Simulation summary

Sr2InTaO6 [P21/c], (010) surface, ending in O over O and SrO, from the bulk band edges by r²SCAN -> ionization energy 6.87 eV